- luzonite Ga₀.₇₅Al₀.₂₅As (space group P-43m), Gd substituting for Ga, chemically ordered alloy: r2SCAN meta-GGA Bader charge on Gd for defect charge state q = 0 1.67 e